PW6B95-D3(BJ)//ωB97X-D3(BJ) predicts that the product complex of the gas-phase protolysis MnCp2 + CH3SH → Mn(CH3S)Cp + CpH (sextet) (remark: not checked against measurements; a ground state's spin is unsure) has a H(298 K) − ΣH(free reactants, 298 K) of -9.0 kJ mol⁻¹.